DFT results

NaLaTe2 (R-3m), (10-10) surface, 6.6 Å film
functional: r2SCAN
ionization energy: 4.5 eV

Al2BAs3 (P3m1), (11-20) surface, 7.7 Å film
functional: PET-OMat-S (machine-learned potential)
surface energy: 0.5 J/m2

MgSnO<sub>2</sub> (P2<sub>1</sub>/m, #11)
functional: PBE+D3(BJ)
formation energy: -1.7 eV/atom

Sc5InN6 (C2/m)
functional: PET-OMAD-S+D3(BJ) (machine-learned potential)
formation energy: -1.8 eV/atom

γ-MoC (P-6m2), (11-20) surface, 5.8 Å film
functional: PBEsol
density of states within about 0.2 eV of the Fermi level: 0.567 states/eV per atom

Cd<sub>2</sub>AsI (P3m1, #156), two-dimensional (2D) nanosheet, 2L
functional: PBE+D3(BJ)
mean distance to the nearest neighbour: 2.688 Å
height between the outermost atoms: 11.74 Å
mean spacing of the layers: 7.596 Å

Mo
functional: revPBE
density of states within about 0.2 eV of the Fermi level: 0.616 states/eV per atom
mean Fermi velocity: 8.096 10⁵ m/s

CdI2-type NiTe<sub>2</sub>(11-20) surface, film thickness 3.9 Å
functional: r2SCAN
remark: doubtful: it includes the strain energy of another functional's geometry
surface energy: 0.4 J/m2